{"formula": "the reaction COOH* → CO2* + H* on Ru(10-15)", "xc": "rev-vdW-DF2", "remark": "not checked against measurements", "reaction energy relative to isolated adsorbed species, without coadsorbate interactions [eV]": -0.62}